Simulation summary

Zr2HfY [Cmmm]; OFR2; density of states within about 0.2 eV of the Fermi level 1.454 states/eV per atom; mean Fermi velocity 3.801 10⁵ m/s
ordered W0.375Mo0.625 [Im-3m]; GGA-PBEsol; density of states within about 0.2 eV of the Fermi level 0.560 states/eV per atom; shear modulus (Hill average) 138.7 GPa; Young's modulus (Hill average) 360.2 GPa; elastic constant C11 521.7 GPa; elastic constant C12 186.9 GPa; elastic constant C44 122.2 GPa
PtCoW2 [Pmm2]; BEEF-vdW; density of states within about 0.2 eV of the Fermi level 0.625 states/eV per atom; mean Fermi velocity 4.231 10⁵ m/s
Hf3Si [I4/mmm]; r²SCAN+rVV10; density of states within about 0.2 eV of the Fermi level 0.590 states/eV per atom; mean Fermi velocity 4.053 10⁵ m/s
Ir4Mg4AlB [C2/m]; BEEF-vdW; density of states within about 0.2 eV of the Fermi level 0.333 states/eV per atom
Ta6NiPt3 [Amm2], -0.75% biaxial strain in the (100) plane; HSE06; density of states within about 0.2 eV of the Fermi level 0.595 states/eV per atom; energy relative to the unstrained cell 2.579 meV/atom; mean in-plane stress, positive in tension -3.116 GPa
Au4Zr [I4/m], lattice fixed to that of TiAu4; PBEsol+SOC; density of states within about 0.2 eV of the Fermi level 0.382 states/eV per atom
Ta3W [P4/mmm]; PBEsol+SOC; density of states within about 0.2 eV of the Fermi level 1.123 states/eV per atom
PbTi2 [Cmcm]; GGA-PBEsol; density of states within about 0.2 eV of the Fermi level 1.172 states/eV per atom
BiZrHf [I4/mmm]; LDA; density of states within about 0.2 eV of the Fermi level 0.808 states/eV per atom
HfTa2C2Si [I4mm], lattice fixed to that of Ta2NbC2Si; r²SCAN; density of states within about 0.2 eV of the Fermi level 0.314 states/eV per atom
B2 RuV, uniaxial [111] strain of +4.5%, laterally clamped; LDA; density of states within about 0.2 eV of the Fermi level 1.693 states/eV per atom; mean Fermi velocity 2.883 10⁵ m/s; energy relative to the unstrained cell 30.32 meV/atom; uniaxial stress, positive in tension 16.54 GPa
Ti4IrRh [P4/mmm]; LDA (VWN); density of states within about 0.2 eV of the Fermi level 0.444 states/eV per atom
TiAgGa2 [P4/mmm]; r²SCAN; density of states within about 0.2 eV of the Fermi level 0.414 states/eV per atom; mean Fermi velocity 5.105 10⁵ m/s
ZnMg5 [P-6m2]; mBEEF; density of states within about 0.2 eV of the Fermi level 0.329 states/eV per atom
ZnY4Si3 [P4/mmm], lattice fixed to that of Y4ZnGa3; HISS; density of states within about 0.2 eV of the Fermi level 0.635 states/eV per atom
1T-PdSe2, ε_[0001] = +1%, uniaxial; rev-vdW-DF2; density of states within about 0.2 eV of the Fermi level 0.424 states/eV per atom; mean Fermi velocity 5.230 10⁵ m/s; energy relative to the unstrained cell 0.292 meV/atom; uniaxial stress, positive in tension 0.443 GPa
SnSc2Se [R-3m], lattice fixed to that of Sc2GeSe; LDA; density of states within about 0.2 eV of the Fermi level 0.430 states/eV per atom; mean Fermi velocity 3.757 10⁵ m/s
TaNb3Se2 [P4mm], -1.5% biaxial strain in the (001) plane; vdW-DF3-opt2; density of states within about 0.2 eV of the Fermi level 0.720 states/eV per atom; energy relative to the unstrained cell 9.526 meV/atom; mean in-plane stress, positive in tension -4.907 GPa
GaAu2BaGe [I-4m2], (110) biaxial strain, ε_∥ = -2.25%, ε_⊥ = 0; mBEEF; density of states within about 0.2 eV of the Fermi level 0.412 states/eV per atom; energy relative to the unstrained cell 9.725 meV/atom; mean in-plane stress, positive in tension -3.682 GPa
Al2Rh [Pmmm], on the lattice of Al2Cu; r²SCAN; density of states within about 0.2 eV of the Fermi level 0.301 states/eV per atom; Drude plasma energy (mean over directions) 5.834 eV; resistivity times mean free path, ρλ (mean over directions) 12.08 10⁻¹⁶ Ω m²
CoNiSi2 [P2_1]; GGA-PBEsol; density of states within about 0.2 eV of the Fermi level 0.407 states/eV per atom
SnIn2Rh2 [P-3m1]; r²SCAN; density of states within about 0.2 eV of the Fermi level 0.411 states/eV per atom
Ta3Ti3Ge2Si [P-62m], on the lattice of Zr3Ti3Ge2Si; GGA-PBEsol; density of states within about 0.2 eV of the Fermi level 0.923 states/eV per atom
Pt2Mn [Immm]; OFR2 (remark: not the ground state); density of states within about 0.2 eV of the Fermi level 1.044 states/eV per atom; mean Fermi velocity 3.631 10⁵ m/s; spin polarisation near the Fermi level 41.58 %; largest spin moment on one atom 3.619 μB
BaNi2Al2 [C2/m]; rSCAN; density of states within about 0.2 eV of the Fermi level 0.602 states/eV per atom
TaTi2Sb [P4/mmm]; optB88-vdW; density of states within about 0.2 eV of the Fermi level 0.771 states/eV per atom; mean Fermi velocity 3.211 10⁵ m/s
Ti4Ga3Hg [I4/mmm]; LDA; density of states within about 0.2 eV of the Fermi level 0.800 states/eV per atom
RhVMo2 [P4/mmm], lattice fixed to that of Ta2VRh; rVV10; density of states within about 0.2 eV of the Fermi level 1.244 states/eV per atom; mean Fermi velocity 2.659 10⁵ m/s
Sn2Pd2Ba [C2/m], ε_[100] = +2.4%, uniaxial; MVS; density of states within about 0.2 eV of the Fermi level 0.526 states/eV per atom
GaTi2Sb3 [P-4m2], lattice fixed to that of Zr2GaSb3; OFR2; density of states within about 0.2 eV of the Fermi level 0.510 states/eV per atom
PdCo2Mn [P4mm], external pressure of 3 GPa; AM05; density of states within about 0.2 eV of the Fermi level 0.825 states/eV per atom; mean Fermi velocity 2.859 10⁵ m/s; spin polarisation near the Fermi level -31.00 %; largest spin moment on one atom 3.362 μB